Calculated properties

## orthorhombic Li2SrAsH [Cmcm]
DFT-r2SCAN results
electron band mass: 0.78 m_e

## Y2Rh2In [C2/m]
DFT-HSE06 results
electronic density of states near the Fermi level (within about 0.4 eV): 0.483 states/eV per atom

## tetragonal SrNi4P2 [P4_2/mnm], (001)-oriented surface, 3.5 Å film
DFT-PBEsol results
remark: doubtful
electronic density of states near the Fermi level (within about 0.2 eV): 0.840 states/eV per atom

## α-PbO2-type GeO2 [Pbcn], Co substituting for Ge, 1 in 8
DFT-PBEsol results
total spin moment m_s of the cell: 1 μB
max. atomic spin moment m_s: 0.618 μB

## monoclinic Na2InRhO4 [P2/m], Ca on the Na site (CaNa) (site 1 of 2), 1 in 8
DFT-PBEsol results
remark: doubtful
substitution energy E_sub: -1.01 eV

## LaYBC2 [I4mm], neutral B-on-C antisite (site 2 of 2), 25-atom cell
optB88-vdW results
electronic density of states near the Fermi level (within about 0.4 eV): 0.299 states/eV per atom

## post-perovskite magnesium metagermanate [Cmcm]
DFT-HSE06 results
E_f: -2.11 eV atom⁻¹
experimental value: MgGeO3 (phase not stated): formation enthalpy -1208.3 kJ/mol (298 K)

## tetragonal Ta2NbGa2 [P4/mbm], Hf on the Ta site (HfTa), 1 in 12
r²SCAN+SOC results
electronic density of states near the Fermi level (within about 0.4 eV): 0.382 states/eV per atom